HSE06 ΔSCF on r²SCAN+rVV10 geometries run on hydroxylated bixbyite Y2O3(111), with 3.1 bridging OH per nm², surface Y atom (bonded to 5 O, and to S of the adsorbate; 1.5 Å below the adsorbate-free surface's top heavy atom; one of 3 alike) beside the adsorbed product of the step OH* + EtSH → SEt* + H2O, coverage 0.52 per nm² (remark: its lab check passed, but had no case like this; its calibration, in a metal, may not carry over; the product may have lower forms; less sure for a transition metal in a compound) finished: Y 3d5/2 binding energy (referenced to the vacuum level of the adsorbate-free surface, calibrated to one measured line) = 160.26 eV
PBEsol ΔSCF on r²SCAN+rVV10 geometries run on gaseous tris(ethylcyclopentadienyl)yttrium (Y(EtCp)3), Y atom (bonded to 15 C), isolated molecule (remark: its lab check passed, but lacked some of these elements; its calibration, in a metal, may not carry over; less sure for a transition metal in a compound) finished: Y 3d5/2 BE (vs. E_vac, one-point calibration to experiment) = 162.18 eV
r²SCAN ΔSCF on r²SCAN+rVV10 geometries run on OH-terminated α-cristobalite SiO2(101) bearing 4.9 single Si–OH groups per square nanometer, Y atom (in Cl3H2HfO2Y; bonded to 2 O, and to 4 O of the surface) of the adsorbed product of the step Y-O-H* + HfCl4 → Y-O-HfCl3* + HCl (earlier: YCp3 binds at O-H and loses Cp as CpH, then H2O replaces the grafted group's Cp with OH, releasing CpH (twice)), adsorbed at an areal density of 0.61/nm² (remark: its lab check passed, but had no case like this; one OH had gained or lost an atom beforehand, which the equation doesn't show; its calibration, in a metal, may not carry over; the product may have lower forms; less sure for a transition metal in a compound) finished: Y 3d5/2 binding energy (referenced to the vacuum level of the adsorbate-free surface, calibrated to one measured line) = 163.51 eV